r2SCAN+rVV10 predicts that the (01-12) facet of rhombohedral calcium zirconium trioxide (space group R-3, #148) has a surface energy of 1.35 J/m².